Computed values

When a Si_Ga center in 3C-gallium phosphide (+1 charge state, Td symmetry) is calculated with PBEsol at r2SCAN's lattice, the average distance between the defect Si and its 4 neighbouring P atoms in a supercell of 64 lattice sites sampled at a single k-point is 2.293 Å.